Computed values

Calculations on MgPd6SnB [F-43m] with r2SCAN, at 300 K with vibrations yield a volume at 300 K with vibrations by r2SCAN of 15.10 Å³ per atom.

With r2SCAN, of the electrons alone, we obtain for AgScS2 [R-3m] a refractive index of 2.816 and a birefringence of 0.128.